Simulation summary

Calculations on ordered CdTe0.75Se0.25 [Pm-3m, #221] with SevenNet-0 (machine-learned potential) yield an aggregate compressional wave velocity V_P of 3.260 km/s, a v_t (polycrystal) of 1.569 km/s and a Debye temperature from elastic constants of 173.4 K.